Computed values

HSE06-D3(BJ)//r2SCAN+rVV10 with a ωB97M-V cluster correction run on Cl-covered Si(001)-2×1 with rebonded SB steps, reaction Si2H6(g) + Cl* → SiH3* + SiH3Cl(g) (exchange with a surface group; the two bonds swap partners) at a surface Si atom that is rebonded to a step, 4.73 nm² cell (remark: not checked against measurements; includes a rearrangement after desorption) finished: energetic span of the reaction path, desorption included (largest rise from any state to a later one) = 2.34 eV